Calculated properties

HSE gives Au4Pd3Sr2 [Fmmm, No. 69] a calculated bandgap energy of 0.00 eV.
r²SCAN gives Ti6Ca2O11N2 [Cm, No. 8] a mean Bader basin volume V_Bader of Ca of 13.5 Å^3, a mean Bader basin volume V_Bader of Ti of 7.2 Å^3, a mean Bader basin volume V_Bader of O of 14.2 Å^3 and a mean Bader basin volume V_Bader of N of 14.9 Å^3.
r²SCAN gives La5Ir2Zn5 [C2/m] a real permittivity ε′ at 633 nm of -4.7 and an ε_2 at 633 nm of 12.
r²SCAN predicts that Sr3P3N7 [P2/c] has a Pugh's ratio B/G of 1.88, a longitudinal wave velocity of 6.43 km s⁻¹, a shear sound velocity of 3.58 km s⁻¹, an average sound velocity of 3.99 km s⁻¹, a T_Debye of 499 K and a κ_L,min of 1.3 W m-1 K-1.